DFT results

- Si vacancy near the pseudomorphic Si/Si0.75Ge0.25(001) interface, 2.0 Å on the Si side of interface 1, site bonded to 4 Si atoms: HSE06 (remark: one site in one model; this method missed its lab check) isotropic hyperfine coupling constant A_iso of the 29Si nucleus with the most spin density, charge state +1 -240.7 MHz